Calculated properties

bare amorphous HfO2, reaction RuCp2 → Ru(C5H5)* + C5H5* (RuCp2 = bis(cyclopentadienyl)ruthenium), 1.19 nm² cell, gas at 10 Pa
functional: transition-state theory on r²SCAN+rVV10
remark: this method missed its lab check on sticking probabilities; an approximate top, which may be no true saddle; one patch of a glass that a learned potential made
Arrhenius activation energy referenced to the adsorbed state at 250 °C: 1.73 eV
log10 of the frequency factor for reaction of the adsorbed molecule in s⁻¹ at 250 °C: 13.0
log k (base 10, k in s⁻¹) for the surface reaction from the adsorbed state at 250 °C: -3.7
log10 of the reverse rate constant in s⁻¹ at 250 °C: 0.0
lg(rf / s⁻¹) per site, reverse reaction excluded, T = 250 °C: -5.6

Ru(0001) (clean surface), reaction C7H5O* + H2 → benzaldehyde + H* at a full inhibitor layer of benzaldehyde (bound by benzaldehyde → C7H5O* + ½ H2; 2.5 per nm²), at a gas pressure of 10 Pa, in a 1.57 nm² simulation cell
functional: transition-state theory on optB88-vdW//r²SCAN+rVV10
remark: r2SCAN+rVV10 missed its lab check on layers' densities and losses; includes a rearrangement of the surface
Arrhenius activation energy referenced to the adsorbed state at 250 °C: 0.08 eV
log k (base 10, k in s⁻¹) for the surface reaction from the adsorbed state at 250 °C: 11.9